Formula	Case	Method	Remark	Result
B/Y co-substituted wurtzite AlN with cation-site fractions of 12.5% B and 12.5% Y	stress-free, one quasi-random Al36B6Y6N48 cell, single domain	LDA	not checked against measurements	elastic constant C11 291 GPa; elastic constant C12 139 GPa; elastic constant C13 129 GPa; elastic constant C33 278 GPa; elastic constant C44 92 GPa
wurtzite Al0.67Sc0.33N with Ga on 16.7% of the cation sites	stress-free, one quasi-random Al24Sc16Ga8N48 cell, single domain	PBEsol	not checked against measurements	elastic constant C11 290 GPa; elastic constant C12 146 GPa; elastic constant C13 129 GPa; elastic constant C33 197 GPa; elastic constant C44 90 GPa
polar orthorhombic (Pca21) HfO2 with Zr on 25% of the cation sites	stress-free, one quasi-random Hf24Zr8O64 cell, single domain, axis 1 the long one and 3 along the polarization as counted from fluorite	r²SCAN	not checked against measurements	elastic constant C11 382 GPa; elastic constant C22 411 GPa; elastic constant C33 403 GPa; elastic constant C23 132 GPa; elastic constant C13 110 GPa; elastic constant C12 146 GPa
Pca21-phase Hf₀.₅Zr₀.₅O₂ doped with 6.25% Y and 3.12% Ce (cation-site basis) and containing 1.56% compensating O vacancies (O-site basis)	stress-free, one quasi-random Zr15Hf14Y2CeO63 cell, single domain, axis 1 the long one and 3 along the polarization as counted from fluorite	r²SCAN	not checked against measurements	elastic constant C11 348 GPa; elastic constant C22 380 GPa; elastic constant C33 380 GPa; elastic constant C23 126 GPa; elastic constant C13 110 GPa; elastic constant C12 137 GPa
wurtzite Al0.75Sc0.25N with Ga on 16.7% of the cation sites	(0001) film at +3% biaxial strain, one quasi-random Al28Sc12Ga8N48 cell, single domain	PBEsol	not checked against measurements	elastic constant C11 276 GPa; elastic constant C12 119 GPa; elastic constant C13 118 GPa; elastic constant C33 170 GPa; elastic constant C44 109 GPa
polar orthorhombic (Pca21) HfO2 with Ca on 3.12% of the cation sites and compensating vacancies on 1.56% of the O sites	(001) film at +3% biaxial strain, one quasi-random Hf31CaO63 cell, single domain, axis 1 the long one and 3 along the polarization as counted from fluorite	PBEsol	not checked against measurements	elastic constant C11 131 GPa; elastic constant C22 322 GPa; elastic constant C33 318 GPa; elastic constant C23 89 GPa; elastic constant C13 32 GPa; elastic constant C12 18 GPa
Pca21-phase Hf₀.₅Zr₀.₅O₂ doped with 3.12% Y and 3.12% Ga (cation-site basis) and containing 1.56% compensating O vacancies (O-site basis)	stress-free, one quasi-random Hf15Zr15YGaO63 cell, single domain, axis 1 the long one and 3 along the polarization as counted from fluorite	r²SCAN	not checked against measurements	elastic constant C11 337 GPa; elastic constant C22 393 GPa; elastic constant C33 391 GPa; elastic constant C23 130 GPa; elastic constant C13 102 GPa; elastic constant C12 137 GPa
polar orthorhombic ZrO₂ (space group 29) with a cation-site Ce fraction of 12.5%	(111) film at -2% biaxial strain, one quasi-random Zr28Ce4O64 cell, single domain, axis 1 the long one and 3 along the polarization as counted from fluorite	r²SCAN+rVV10	not checked against measurements	elastic constant C11 387 GPa; elastic constant C22 390 GPa; elastic constant C33 374 GPa; elastic constant C23 140 GPa; elastic constant C13 138 GPa; elastic constant C12 167 GPa
polar Pca2₁ phase of ZrO₂ with 6.25 cat.% Er and compensating vacancies on 1.56% of O sites	(111) film at 0% biaxial strain, one quasi-random Zr30Er2O63 cell, single domain, axis 1 the long one and 3 along the polarization as counted from fluorite	r²SCAN	not checked against measurements	elastic constant C11 340 GPa; elastic constant C22 375 GPa; elastic constant C33 375 GPa; elastic constant C23 126 GPa; elastic constant C13 105 GPa; elastic constant C12 136 GPa
polar orthorhombic (Pca21) Hf0.5Zr0.5O2 with Ba on 3.12% of the cation sites and compensating vacancies on 1.56% of the O sites	(111) film at -3% biaxial strain, one quasi-random Zr16Hf15BaO63 cell, single domain, axis 1 the long one and 3 along the polarization as counted from fluorite	r²SCAN+rVV10	not checked against measurements	elastic constant C11 432 GPa; elastic constant C22 378 GPa; elastic constant C33 351 GPa; elastic constant C23 122 GPa; elastic constant C13 137 GPa; elastic constant C12 178 GPa
polar orthorhombic (Pca21) ZrO2 with In on 6.25% of the cation sites and compensating vacancies on 1.56% of the O sites	(001) film at -2% biaxial strain, one quasi-random Zr30In2O63 cell, single domain, axis 1 the long one and 3 along the polarization as counted from fluorite	r²SCAN	not checked against measurements	elastic constant C11 414 GPa; elastic constant C22 388 GPa; elastic constant C33 409 GPa; elastic constant C23 149 GPa; elastic constant C13 132 GPa; elastic constant C12 187 GPa
wurtzite GaN with B on 16.7% of the cation sites	(0001) film at +3% biaxial strain, one quasi-random Ga40B8N48 cell, single domain	r²SCAN+rVV10	not checked against measurements	elastic constant C11 329 GPa; elastic constant C12 96 GPa; elastic constant C13 94 GPa; elastic constant C33 389 GPa; elastic constant C44 111 GPa
polar orthorhombic HfO₂ (space group 29) with a cation-site Si fraction of 6.25%	(111) film at 0% biaxial strain, one quasi-random Hf30Si2O64 cell, single domain, axis 1 the long one and 3 along the polarization as counted from fluorite	r²SCAN	not checked against measurements	elastic constant C11 252 GPa; elastic constant C22 390 GPa; elastic constant C33 374 GPa; elastic constant C23 135 GPa; elastic constant C13 59 GPa; elastic constant C12 112 GPa
polar orthorhombic Hf₀.₅Zr₀.₅O₂ (space group Pca2₁)	(101) film at -3% biaxial strain, one quasi-random Hf16Zr16O64 cell, single domain, axis 1 the long one and 3 along the polarization as counted from fluorite	LDA	not checked against measurements	elastic constant C11 469 GPa; elastic constant C22 385 GPa; elastic constant C33 382 GPa; elastic constant C23 142 GPa; elastic constant C13 157 GPa; elastic constant C12 217 GPa
Pca21-phase ZrO₂ doped with 12.5% La and 6.25% Ge (cation-site basis) and containing 3.12% compensating O vacancies (O-site basis)	stress-free, one quasi-random Zr26La4Ge2O62 cell, single domain, axis 1 the long one and 3 along the polarization as counted from fluorite	HSE06	not checked against measurements; the polar phase is strongly distorted; a more distorted form of the stress-free polar phase is lower	elastic constant C11 224 GPa; elastic constant C22 333 GPa; elastic constant C33 335 GPa; elastic constant C23 120 GPa; elastic constant C13 81 GPa; elastic constant C12 102 GPa
polar orthorhombic ZrO₂ (space group 29) with a cation-site Ce fraction of 6.25%	(001) film at +1% biaxial strain, one quasi-random Zr30Ce2O64 cell, single domain, axis 1 the long one and 3 along the polarization as counted from fluorite	PBEsol	not checked against measurements	elastic constant C11 306 GPa; elastic constant C22 359 GPa; elastic constant C33 342 GPa; elastic constant C23 118 GPa; elastic constant C13 97 GPa; elastic constant C12 115 GPa
wurtzite AlN with Er on 4.17% of the cation sites	stress-free, one quasi-random Al46Er2N48 cell, single domain	r²SCAN	not checked against measurements	elastic constant C11 383 GPa; elastic constant C12 137 GPa; elastic constant C13 110 GPa; elastic constant C33 356 GPa; elastic constant C44 115 GPa
polar Pca2₁ phase of ZrO₂ with 12.5 cat.% Y and compensating vacancies on 3.12% of O sites	(001) film at +2% biaxial strain, one quasi-random Zr28Y4O62 cell, single domain, axis 1 the long one and 3 along the polarization as counted from fluorite	r²SCAN+rVV10	not checked against measurements; a more distorted form of the stress-free polar phase is lower	elastic constant C11 268 GPa; elastic constant C22 332 GPa; elastic constant C33 336 GPa; elastic constant C23 111 GPa; elastic constant C13 88 GPa; elastic constant C12 88 GPa
Ca/Hf co-substituted wurtzite Al₀.₆₇Sc₀.₃₃N with cation-site fractions of 8.33% Ca and 8.33% Hf	stress-free, one quasi-random Al24Sc16Hf4Ca4N48 cell, single domain	r²SCAN	not checked against measurements	elastic constant C11 265 GPa; elastic constant C12 148 GPa; elastic constant C13 129 GPa; elastic constant C33 155 GPa; elastic constant C44 98 GPa
Ga/Lu co-substituted wurtzite AlN with cation-site fractions of 8.33% Ga and 8.33% Lu	stress-free, one quasi-random Al40Ga4Lu4N48 cell, single domain	PBEsol	not checked against measurements	elastic constant C11 339 GPa; elastic constant C12 135 GPa; elastic constant C13 113 GPa; elastic constant C33 313 GPa; elastic constant C44 98 GPa
ferroelectric orthorhombic (Pca2_1) Hf₀.₅Zr₀.₅O₂ with 1.56% uncompensated oxygen vacancies (per O site)	(001) film at +2% biaxial strain, one quasi-random Hf16Zr16O63 cell, single domain, axis 1 the long one and 3 along the polarization as counted from fluorite	LDA	not checked against measurements	elastic constant C11 328 GPa; elastic constant C22 375 GPa; elastic constant C33 328 GPa; elastic constant C23 113 GPa; elastic constant C13 98 GPa; elastic constant C12 114 GPa
polar Pca2₁ phase of HfO₂ with 3.12 cat.% Pb and compensating vacancies on 1.56% of O sites	stress-free, one quasi-random Hf31PbO63 cell, single domain, axis 1 the long one and 3 along the polarization as counted from fluorite	LDA	not checked against measurements	elastic constant C11 408 GPa; elastic constant C22 385 GPa; elastic constant C33 380 GPa; elastic constant C23 128 GPa; elastic constant C13 125 GPa; elastic constant C12 158 GPa
polar orthorhombic (Pca21) Hf0.5Zr0.5O2 with Ba on 6.25% of the cation sites and compensating vacancies on 3.12% of the O sites	stress-free, one quasi-random Hf15Zr15Ba2O62 cell, single domain, axis 1 the long one and 3 along the polarization as counted from fluorite	HSE06	not checked against measurements	elastic constant C11 321 GPa; elastic constant C22 332 GPa; elastic constant C33 348 GPa; elastic constant C23 105 GPa; elastic constant C13 90 GPa; elastic constant C12 112 GPa
Zn/Si co-substituted wurtzite AlN with cation-site fractions of 8.33% Zn and 8.33% Si	(0001) film at +1% biaxial strain, one quasi-random Al40Zn4Si4N48 cell, single domain	LDA	not checked against measurements	elastic constant C11 369 GPa; elastic constant C12 129 GPa; elastic constant C13 111 GPa; elastic constant C33 340 GPa; elastic constant C44 113 GPa
wurtzite Ga₀.₇₅Sc₀.₂₅N with 2.08% B on the cation sublattice	stress-free, one quasi-random Ga35Sc12BN48 cell, single domain	HSE06	not checked against measurements	elastic constant C11 310 GPa; elastic constant C12 141 GPa; elastic constant C13 120 GPa; elastic constant C33 272 GPa; elastic constant C44 87 GPa
wurtzite AlN with 33.3% Lu on the cation sublattice	(0001) film at +3% biaxial strain, one quasi-random Al32Lu16N48 cell, single domain	LDA	not checked against measurements	elastic constant C11 260 GPa; elastic constant C12 127 GPa; elastic constant C13 127 GPa; elastic constant C33 169 GPa; elastic constant C44 107 GPa
polar Pca2₁ phase of HfO₂ with 18.8 cat.% Dy and compensating vacancies on 4.69% of O sites	stress-free, one quasi-random Hf26Dy6O61 cell, single domain, axis 1 the long one and 3 along the polarization as counted from fluorite	r²SCAN	not checked against measurements; the polar phase is strongly distorted	elastic constant C11 341 GPa; elastic constant C22 396 GPa; elastic constant C33 395 GPa; elastic constant C23 133 GPa; elastic constant C13 112 GPa; elastic constant C12 124 GPa
Ca/Hf co-substituted wurtzite GaN with cation-site fractions of 8.33% Ca and 8.33% Hf	(0001) film at -2% biaxial strain, one quasi-random Ga40Ca4Hf4N48 cell, single domain	PBEsol	not checked against measurements	elastic constant C11 305 GPa; elastic constant C12 147 GPa; elastic constant C13 113 GPa; elastic constant C33 320 GPa; elastic constant C44 68 GPa
polar orthorhombic (Pca21) Hf0.5Zr0.5O2 with Al on 6.25% of the cation sites and compensating vacancies on 1.56% of the O sites	(001) film at +1% biaxial strain, one quasi-random Hf15Zr15Al2O63 cell, single domain, axis 1 the long one and 3 along the polarization as counted from fluorite	PBEsol	not checked against measurements	elastic constant C11 278 GPa; elastic constant C22 361 GPa; elastic constant C33 366 GPa; elastic constant C23 122 GPa; elastic constant C13 89 GPa; elastic constant C12 101 GPa
polar orthorhombic (Pca21) HfO2 with Sr on 3.12% of the cation sites and compensating vacancies on 1.56% of the O sites	stress-free, one quasi-random Hf31SrO63 cell, single domain, axis 1 the long one and 3 along the polarization as counted from fluorite	PBEsol	not checked against measurements	elastic constant C11 372 GPa; elastic constant C22 373 GPa; elastic constant C33 371 GPa; elastic constant C23 124 GPa; elastic constant C13 115 GPa; elastic constant C12 145 GPa
polar orthorhombic (Pca21) Hf0.25Zr0.75O2 with uncompensated vacancies on 4.69% of the O sites	stress-free, one quasi-random Zr24Hf8O61 cell, single domain, axis 1 the long one and 3 along the polarization as counted from fluorite	r²SCAN+rVV10	not checked against measurements	elastic constant C11 372 GPa; elastic constant C22 368 GPa; elastic constant C33 323 GPa; elastic constant C23 115 GPa; elastic constant C13 109 GPa; elastic constant C12 151 GPa
In/Gd co-substituted wurtzite AlN with cation-site fractions of 16.7% In and 16.7% Gd	stress-free, one quasi-random Al32In8Gd8N48 cell, single domain	LDA	not checked against measurements	elastic constant C11 278 GPa; elastic constant C12 133 GPa; elastic constant C13 116 GPa; elastic constant C33 277 GPa; elastic constant C44 75 GPa